Calculations on the initial uptake of bis(cyclopentadienyl)cobalt with no inhibitor on bare Co(0001) versus amorphous SiO2 with 4.1 OH per nm² (precursor at 10 Pa) with transition-state theory on r2SCAN+rVV10 (no better than guessing on published processes) (remark: this method missed its lab check on sticking probabilities; first steps on ideal surfaces, not a film's selectivity; one patch of a glass that a learned potential made; the slab has a lower form; this approach missed its lab check on selectivity; uptake on Co(0001) may be too high) yield a log10(R_Co(0001)/R_SiO₂) for uptake at 150 °C of 5.8, a log10(R_Co(0001)/R_SiO₂) for uptake at 250 °C of 5.3 and a log10(R_Co(0001)/R_SiO₂) for uptake at 350 °C of 5.2.